First-principles data

When a surface Ir atom (bonded to 9 Ir, and to C of the adsorbate; 0.1 Å above the adsorbate-free surface's top heavy atom) beside the adsorbed product of the step GaMe3 → GaMe2* + Me* on bare Ir(111) surface (coverage 0.98 × 10¹⁴ cm⁻²) is calculated with r2SCAN ΔSCF on r2SCAN+rVV10 geometries (remark: its lab check passed, but had no case like this; the product may have lower forms), the Ir 4f7/2 BE (vs. EF, one-point calibration to experiment) is 60.48 eV, the Ir 4f7/2 core-level shift with respect to the substrate line is -0.33 eV, the initial-state contribution to the substrate-referenced iridium 4f7/2 binding-energy shift is -0.43 eV and the relaxation contribution to the Ir 4f7/2 chemical shift with respect to the substrate peak is 0.10 eV.